DFT results

| Formula | Symmetry | Case | Functional | Remark | Result |
|---|---|---|---|---|---|
| non-crystalline SiO2 with 4.1 surface OH groups per square nanometer | - | MoO2Cl2 adsorbed on a full inhibitor layer of HCOOH (bound by HCOOH + OH* → CHO2* + H2O; 4.1 per nm²), 1.45 nm² supercell, gas pressure 10 Pa | transition-state theory on optB88-vdW//r2SCAN+rVV10 | not checked against measurements; one patch of a glass that a learned potential made; the slab has a lower form; with estimated vibrations | log10 of the equilibrium fractional coverage by the intact molecule, ignoring reactions (400 °C) -6.0 |
| Cr-doped tetragonal (P42/nmc) Hf0.5Zr0.5O2 with Cr on 18.8% of cation sites and compensating vacancies on 4.69% of O sites | - | fully relaxed, single Hf13Zr13Cr6O61 SQS | r2SCAN+rVV10 | not checked against measurements; the tetragonal cell is distorted, and is tetragonal only on average | shortest edge of the pseudocubic cell 5.041 Å; middle edge of the pseudocubic cell 5.046 Å; longest edge of the pseudocubic cell 5.167 Å |
| wurtzite aluminium nitride | P6_3mc | interstitial H, spin-1/2 defect with charge 0 in a roughly C_3v configuration | HSE06 hybrid DFT | this charge is never the stable one | net spin on all the Al atoms 0.07 electrons; net spin on all the H atoms 0.54 electrons; net spin on all the N atoms 0.39 electrons |
| B20 rhenium monosilicide | - | geometry optimized at the r²SCAN level | PBEsol + Boltzmann transport with a constant mean free path | the same calculation in r2SCAN missed its lab check; the mean Hall coefficient's sign depends on the scattering that is assumed | ordinary weak-field Hall coefficient at 295 K (negative if electron-like) 0.250 ×10⁻¹⁰ m³/C |
| SiGe oxide etching by HF2⁻(aq) (cluster Ge(OH)3-OSiH3, Ge-O bond broken) | - | 3 additional explicit H₂O, etchant at 1 mol L⁻¹, associative reaction path | PBE0-D3(BJ)/SMD//B3LYP-D4 | this method missed its lab check | Gibbs energy of the reactant complex relative to the separated reactants (25 °C) 7.2 kJ/mol; Gibbs energy of the first transition state relative to the separated reactants (Ge-F forms, 25 °C) 28.9 kJ/mol; Gibbs energy of the intermediate relative to the separated reactants (adduct, 25 °C) 10.0 kJ/mol; Gibbs energy of the second transition state relative to the separated reactants (Ge-O breaks and H transfer, 25 °C) 36.7 kJ/mol; Gibbs energy of the product complex relative to the separated reactants (25 °C) -3.2 kJ/mol |
| reduced-density amorphous InGaZnO4 (ρ = 5.53 g cm⁻³) | - | O atom (bonded to 1 In and 3 Zn; 3.88 Å from the defect) at an O vacancy holding two H (charge +2; as one H on metal and a hydroxyl; the missing O was bonded to 1 Ga and 2 Zn; nearest metals Ga at 2.1 Å, Zn at 2.2 Å, Zn at 2.5 Å, Zn at 3.3 Å and Ga at 3.9 Å) | r2SCAN meta-GGA | such values missed their lab check; a learned potential made the glass | quadrupole coupling C_Q of ¹⁷O 1.86 MHz; field-gradient asymmetry η 0.47 |
| Al(CH3)I2 adsorbed on Al-terminated γ-TiAl(110) | - | - | rev-vdW-DF2 | some starts fell apart, so it may be short-lived | shortest bond from adsorbate Al to surface Ti 2.76 Å; shortest bond from adsorbate Al to surface Al 2.92 Å; shortest bond from adsorbate I to surface Al 2.71 Å; Al-C bond length within the adsorbate 1.98 Å; C-H bond length within the adsorbate 1.10 Å; Al-I bond length within the adsorbate 2.93 Å |
| reaction CH3C(O)NCH* + O* → CH3C(O)NC* + OH* on the Ru(0001) surface | - | - | harmonic transition-state theory on optB88-vdW//rev-vdW-DF2 | the same calculation in rev-vdW-DF2 missed its lab check on barriers | log10 of the forward rate constant in s⁻¹ (200 °C, per site at unit coverages) -3.5; log10 of the forward rate constant in s⁻¹ (300 °C, per site at unit coverages) -0.4; log10 of the forward rate constant in s⁻¹ (400 °C, per site at unit coverages) 1.8; log10 of the backward rate constant in s⁻¹ (300 °C, per site at unit coverages) 2.4 |
| Rh(111) with 1.0 Cl per nm² on its terrace | - | etch step *Rh + *Cl → RhCl(g) (the Rh is an adatom, and takes Cl from the terrace), 0.99 nm² cell | r2SCAN+rVV10 | not checked against measurements; its electronic state is in doubt; r2SCAN+rVV10's magnetism here may be an artefact; the open-shell product is less sure | reaction energy (to the separated products) 4.25 eV; desorption energy of the gaseous product 4.23 eV |
| m-hafnium dioxide | - | F–Al defect pair (F(O)–Al(Hf)), charge 0, on the O site with 3 Hf at 2.04 to 2.14 Å, atom: Al with 5 O at 1.84 to 2.02 Å and 1 F at 2.36 Å, part of the defect | r2SCAN meta-GGA | - | Bader charge of Al (ground state) 2.52 e |
| an isolated pair of neutral Na and Ag atoms | - | lowest electronic state found | scalar-relativistic r2SCAN | - | highest occupied orbital energy (0.2 Å apart) -5.51 eV; highest occupied orbital energy (0.25 Å apart) -5.34 eV; highest occupied orbital energy (0.3 Å apart) -5.23 eV; highest occupied orbital energy (0.35 Å apart) -5.09 eV; highest occupied orbital energy (0.4 Å apart) -4.90 eV; highest occupied orbital energy (0.45 Å apart) -5.07 eV |
| the aqueous cleavage of the Si-Si bond of Si(OH)3-SiH3 (a cluster model of silicon) by HO2⁻ (keeping its O-O bond) | - | 3 further explicit waters, etchant at 1 mol/L, associative path | ωB97M-V/SMD//B3LYP-D4 | this method missed its lab check; the change with temperature is unreliable | Gibbs energy barrier at 80 °C (largest rise from the reactants or any minimum reached first) 41.8 kJ/mol; log10 of the Eyring rate per bond in s⁻¹ (80 °C, 1 mol/L of etchant) 6.7 |